Simulation summary

When a neutral vacant Ti site (Va(Ti)) (site 1 of 3) in trigonal dititanium trisulfide (Ti2S3) (No. 163) (40-atom cell, Ti-rich) is calculated with r2SCAN+D3(BJ), the defect formation energy is 3.77 eV.
When a neutral vacant Li site (Va(Li)) (site 5 of 5) in monoclinic trilithium hexafluorovanadate (60-atom cell, from the pure elements) is calculated with DFT-PBEsol, the defect formation energy is 2.66 eV.